DFT results

β-Si₃N₄(0001) (6.0 NH₂/nm², 6.0 NH/nm²), N atom (in C10H24N3W; bonded to C and W; one of 2 alike) of the adsorbed product of the step N-H* + W(NtBu)2(NMe2)2 → N-W(NtBu)2(NMe2)* + HNMe2, coverage 0.67 × 10¹⁴ cm⁻² / r2SCAN ΔSCF on r2SCAN+rVV10 geometries (remark: its lab check passed, but had no case like this; the product may have lower forms) / N 1s XPS binding energy referred to the vacuum level of the surface before adsorption and calibrated to a single measured peak: 401.10 eV / N 1s BE shift from the substrate signal: 0.68 eV / initial-state contribution to the N 1s core-level shift relative to the substrate peak: 1.15 eV / final-state (screening) contribution to the N 1s binding energy shift from the substrate line: -0.47 eV
pristine molybdenum (110) substrate, N atom (bonded to 2 C, and to 2 Mo of the surface) of intact adsorbed imidazole, coverage 0.89 × 10¹⁴ cm⁻² / RPBE ΔSCF on r2SCAN+rVV10 geometries (remark: its lab check passed, but had no case like this) / nitrogen 1s electron binding energy below the Fermi level after calibration against a single experimental peak: 398.48 eV
α-cristobalite SiO₂(101) slab with single (Q3) silanols at a coverage of 4.9 nm⁻², N atom (in C11H24N3Zr; bonded to 2 C and Zr; accepting an H bond from O; one of 2 alike) of reacted ZrCp(NMe2)3 (turned into C11H24N3Zr (with H from the slab, on O)), coverage 0.61 × 10¹⁴ cm⁻² / r2SCAN ΔSCF on r2SCAN+rVV10 geometries (remark: its lab check passed, but had no case like this; other products may be lower) / N 1s XPS binding energy referred to the vacuum level of the surface before adsorption and calibrated to a single measured peak: 403.05 eV
(2×2) phase of fcc-site O on Ir(111) at 1/4 ML coverage, N atom (bonded to H and 2 Si; donating an H bond to O) of intact adsorbed SiMe3(NHSiMe3), coverage 0.98 × 10¹⁴ cm⁻² / r2SCAN ΔSCF on r2SCAN+rVV10 geometries (remark: its lab check passed, but had no case like this) / nitrogen 1s electron binding energy below the Fermi level after calibration against a single experimental peak: 396.83 eV
amorphous SiO2 between TiN(001) electrodes with 1.7 more O per nm², N atom (bonded to 1 Si at 1.74 Å and 4 Ti at 2.13 to 2.51 Å; 0.7 Å outside the electrode's outer plane) in a stack / r2SCAN ΔSCF (remark: atoms' shifts narrowly missed their lab check; one small model of the interface) / N 1s CEBE (zero at EF, scale calibrated to one measured line): 396.87 eV / relative N 1s binding energy (mean line inside the electrode set to zero): -0.35 eV
Ru(0001) fully covered with fcc-site H, N atom (in C6H16N, which has no bond to the surface; bonded to H and 3 C) of reacted NEt3 (turned into C6H16N (with H from the slab, with no bond to the surface)), coverage 0.99 × 10¹⁴ cm⁻² / RPBE ΔSCF on r2SCAN+rVV10 geometries (remark: its lab check passed, but had no case like this; other products may be lower; the hole is probably overscreened in this small cell; a charge-transfer final state, so the main line may lie higher) / nitrogen 1s electron binding energy below the Fermi level after calibration against a single experimental peak: 402.82 eV
CoSi₂(111) without adsorbates, its outer trilayer consisting of one Co plane between two Si planes, N atom (bonded to 2 C and Si, and to Si of the surface) of intact adsorbed SiH3(NEt2), coverage 0.91 × 10¹⁴ cm⁻² / RPBE ΔSCF on r2SCAN+rVV10 geometries (remark: its lab check passed, but had no case like this; at best metastable, as a reacted form is lower) / nitrogen 1s electron binding energy below the Fermi level after calibration against a single experimental peak: 399.53 eV
hydroxylated monoclinic ZrO2(-111), with 4.5 bridging OH per nm², N atom (in C12H33HfN4; bonded to H, 2 C and Hf; donating an H bond to O) of reacted Hf(NEtMe)4 (turned into C12H33HfN4 (with H from the slab, on O and Zr)), coverage 0.75 per nm² / HSE06 ΔSCF on r2SCAN+rVV10 geometries (remark: its lab check passed, but had no case like this; other products may be lower) / N 1s XPS binding energy referred to the vacuum level of the surface before adsorption and calibrated to a single measured peak: 403.93 eV
amorphous Al₂O₃ with a surface OH density of 7.2 nm⁻², N atom (in C12H31N4W; bonded to H, 2 C and W; donating an H bond to O) of reacted W(NtBu)2(NMe2)2 (turned into C12H31N4W (with H from the slab, on O)), coverage 0.45 × 10¹⁴ cm⁻² / HSE06 ΔSCF on r2SCAN+rVV10 geometries (remark: its lab check passed, but had no case like this; one small patch, and a learned potential made the glass; the surface is metastable, as it has a lower form; other products may be lower) / N 1s XPS binding energy referred to the vacuum level of the surface before adsorption and calibrated to a single measured peak: 405.30 eV
hydroxylated m-HfO₂(1̄11) slab with 2.3 singly coordinated and 2.3 bridge-bonded OH groups per nm² of surface, N atom (bonded to 2 C) of intact adsorbed 1,2,4-triazole, coverage 0.76 × 10¹⁴ cm⁻² / r2SCAN ΔSCF on r2SCAN+rVV10 geometries (remark: its lab check passed, but had no case like this) / N 1s XPS binding energy referred to the vacuum level of the surface before adsorption and calibrated to a single measured peak: 404.38 eV
TiN(001)–monoclinic HfO₂(010)–TiN(001) sandwich structure, N atom (bonded to 4 Ti at 1.95 to 2.12 Å; 2.2 Å from the defect's centre; in the electrode's outer plane) at a Ti vacancy (in the electrode's outer plane) in a stack / r2SCAN ΔSCF (remark: atoms' shifts narrowly missed their lab check; one small model of the interface; the stack has a lower, rebuilt form) / N 1s CEBE (zero at EF, scale calibrated to one measured line): 396.01 eV / N 1s core-level shift relative to the mean binding energy inside the defect-free electrode: -1.02 eV
pristine RuAl(110), N atom (bonded to 2 H and C, and to Ru of the surface) of intact adsorbed tBuNH2, coverage 1.00 × 10¹⁴ cm⁻² / r2SCAN ΔSCF on r2SCAN+rVV10 geometries (remark: its lab check passed, but had no case like this) / nitrogen 1s electron binding energy below the Fermi level after calibration against a single experimental peak: 399.73 eV
AlN(101̄0) surface with every topmost Al capped by one NH₂ and every topmost N by one H, surface N atom (bonded to 3 H and Al; donating an H bond to F, donating an H bond to N; 0.1 Å above the adsorbate-free surface's top heavy atom) beside reacted HF (split into F (with no bond to the surface) and H (on N)), coverage 1.08 × 10¹⁴ cm⁻² / r2SCAN ΔSCF on r2SCAN+rVV10 geometries (remark: its lab check passed, but had no case like this; other products may be lower) / N 1s XPS binding energy referred to the vacuum level of the surface before adsorption and calibrated to a single measured peak: 403.85 eV / N 1s BE shift from the substrate signal: 2.99 eV / initial-state contribution to the N 1s core-level shift relative to the substrate peak: 1.56 eV / final-state (screening) contribution to the N 1s binding energy shift from the substrate line: 1.43 eV
Si(001)–SiO₂ interface model 2, added N atom (bonded to 2 H at 1.00 to 1.01 Å and 1 Si at 1.72 Å; 0.4 Å into the amorphous SiO2 from the interface) at a regular Si-Si bond with added H and NH2 (charge 0; 0.4 Å into the Si from the interface) in a stack / HSE06 ΔSCF (remark: atoms' shifts narrowly missed their lab check; one small model of the interface) / N 1s core-electron binding energy (CEBE) from the Si VBM, anchored to one measured line: 397.82 eV
pristine GaN(101̄0), surface N atom (bonded to 3 Ga, and to Mo of the adsorbate; 0.1 Å above the adsorbate-free surface's top heavy atom; one of 2 alike) beside the adsorbed product of the step MoO2Cl2 → MoO2Cl* + Cl*, coverage 1.01 × 10¹⁴ cm⁻² / HSE06 ΔSCF on r2SCAN+rVV10 geometries (remark: its lab check passed, but had no case like this; the product may have lower forms) / N 1s XPS binding energy referred to the vacuum level of the surface before adsorption and calibrated to a single measured peak: 402.10 eV / N 1s BE shift from the substrate signal: 0.31 eV
OH-terminated MgO(111) with a bridging OH density of 13.1 nm⁻², N atom (in C6H6N; bonded to H and C, and to 3 Mg of the surface; donating 2 H bonds to O) of the adsorbed product of the step OH* + aniline → NHPh* + H2O, coverage 1.09 × 10¹⁴ cm⁻² / PBEsol ΔSCF on r2SCAN+rVV10 geometries (remark: the product may have lower forms) / N 1s XPS binding energy referred to the vacuum level of the surface before adsorption and calibrated to a single measured peak: 400.18 eV
Ge(100)-p(2×2) (clean, buckled dimers), N atom (in F2N; bonded to 2 F, and to Ge of the surface) of reacted NF3 (split into F2N (on Ge) and F (on Ge)), coverage 0.78 × 10¹⁴ cm⁻² / HSE06 ΔSCF on r2SCAN+rVV10 geometries (remark: other products may be lower; less sure, as electrons probably drifted into a level that the hole pulls down) / N 1s XPS binding energy referred to the vacuum level of the surface before adsorption and calibrated to a single measured peak: 406.44 eV
bare amorphous InGaZnO₄ substrate, N atom (bonded to 2 C and Sn, and to Zn of the surface) of intact adsorbed Sn(NMe2)4, coverage 0.86 × 10¹⁴ cm⁻² / PBEsol ΔSCF on r2SCAN+rVV10 geometries (remark: its lab check passed, but had no case like this; one small patch, and a learned potential made the glass) / N 1s XPS binding energy referred to the vacuum level of the surface before adsorption and calibrated to a single measured peak: 404.72 eV
pristine TiN(100), surface N atom (bonded to H and 5 Ti; level with the adsorbate-free surface's top heavy atom) beside reacted CF3COOH (split into C2F3O2 (on Ti) and H (on N)), coverage 0.86 × 10¹⁴ cm⁻² / r2SCAN ΔSCF on r2SCAN+rVV10 geometries (remark: its lab check passed, but had no case like this; other products may be lower) / nitrogen 1s electron binding energy below the Fermi level after calibration against a single experimental peak: 397.72 eV / N 1s BE shift from the substrate signal: 0.50 eV / initial-state contribution to the N 1s core-level shift relative to the substrate peak: 0.01 eV / final-state (screening) contribution to the N 1s binding energy shift from the substrate line: 0.49 eV
pristine aluminum (111) substrate, N atom (in C2H6N; bonded to 2 C, and to Al of the surface) of the adsorbed product of the step Hf(NMe2)4 → Hf(NMe2)3* + NMe2*, coverage 0.91 × 10¹⁴ cm⁻² / PBEsol ΔSCF on r2SCAN+rVV10 geometries (remark: its lab check passed, but had no case like this; the product may have lower forms) / nitrogen 1s electron binding energy below the Fermi level after calibration against a single experimental peak: 397.82 eV
SiO₂ on 4H-SiC(0001) and (000-1), added N atom (bonded to 3 C at 1.55 to 1.59 Å; 3.2 Å into the 4H-SiC from the interface at the Si face (0001) of 4H-SiC) at a C vacancy with 3 N in place of 3 Si beside it (charge +3; 3.7 Å into the 4H-SiC from the interface at the Si face (0001) of 4H-SiC) in a stack / HSE06 ΔSCF (remark: atoms' shifts narrowly missed their lab check; one small model of the interface; includes a wider rearrangement of the stack; atoms move off their sites) / N 1s core-level binding energy referenced to the VBM of 4H-SiC and calibrated against one experimental peak: 398.73 eV
amorphous ZrO₂ film with TiN(001) top and bottom electrodes and 5.2 × 10¹⁴ cm⁻² of extra oxygen, N atom (bonded to 6 Ti at 2.11 to 2.23 Å; 2.2 Å into the electrode from the electrode's outer plane) in a stack / r2SCAN ΔSCF (remark: atoms' shifts narrowly missed their lab check; one small model of the interface) / N 1s CEBE (zero at EF, scale calibrated to one measured line): 396.93 eV / relative N 1s binding energy (mean line inside the electrode set to zero): -0.35 eV
gaseous 1,2,4-triazole, N atom (bonded to 2 C), isolated molecule / r2SCAN ΔSCF on r2SCAN+rVV10 geometries / N 1s binding energy (referenced to the vacuum level, calibrated to one measured line): 405.01 eV / shift in N 1s core ionisation energy relative to nitrogen attached to 3 H in NH₃ gas: -0.51 eV / N 1s initial-state shift vs. N bound to 3 H in NH₃(g): 0.60 eV / final-state term of ΔBE(N 1s) vs. gas-phase NH₃ (reference N bonded to 3 H): -1.11 eV
Si(100)-p(2×2) (clean, buckled dimers), N atom (bonded to 2 C and Sn; N-C 1.45 Å, N-Sn 2.04 Å) of intact adsorbed Sn(NMe2)4, coverage 0.85 × 10¹⁴ cm⁻² / r2SCAN ΔSCF on r2SCAN+rVV10 geometries (remark: its lab check passed, but had no case like this; at best metastable, as a reacted form is lower) / N 1s XPS binding energy referred to the vacuum level of the surface before adsorption and calibrated to a single measured peak: 403.18 eV